HISS run on β-Si3N4, P_N, on the N site with 3 Si neighbours at a mean 1.73 Å, net spin 1 μB at charge +1 and 0 μB at charge 0, in a metastable form at charge 0 (remark: one charge is never the lowest (negative U); such values missed their lab check) finished: emission bandwidth at 0 K for electron capture by a center of charge +1 = 0.64 eV, photoluminescence linewidth at 0 K for recombination of a valence-band hole with the defect in charge state 0 = 0.60 eV
a collision-limit estimate on CCSD(T)//PBE0-D3(BJ) run on gas-phase reaction S(NH2)2 → S(NH2) + NH2 (remark: not checked against measurements) finished: upper limit of log10 k∞ (k∞ in s⁻¹) at 200 °C = -8.4, upper limit of log10 k∞ (k∞ in s⁻¹) at 300 °C = -3.7, upper limit of log10 k∞ (k∞ in s⁻¹) at 400 °C = -0.4
r2SCAN-D4//rev-vdW-DF2 run on gaseous AlC6H16NO in the saturated vapor over solid Al2(dmae)2(Me)4, molecular crystal, space group Pccn, 4 formula units per primitive cell, hypothetical packing copied from the In analogue (remark: the same calculation in rev-vdW-DF2 missed its lab check on differences between like compounds; melting and decomposition are ignored; this method overstates metal-organics' vapor pressures, on average over tenfold) finished: molar fraction at a saturation vapour pressure of 1 Torr = 0.00027
r2SCAN+rVV10 run on a-SiO2 with an OH site density of 4.1 sites/nm², reaction O-H* + AlMe2(OiPr) → O-AlMe2* + iPrOH (AlMe2(OiPr) = isopropoxodimethylaluminium) at a full inhibitor layer of bis(dimethylamino)dimethylsilane (bound by SiMe2(NMe2)2 + H* → SiC4H12N* + C2H7N; 2.1 per nm²), 1.45 nm² cell (remark: not checked against measurements; one patch of a glass that a learned potential made; the slab has a lower form) finished: ΔE_rxn (separated reactants → adsorbed products) = -1.33 eV, overall reaction energy, separated reactants to separated products = -0.32 eV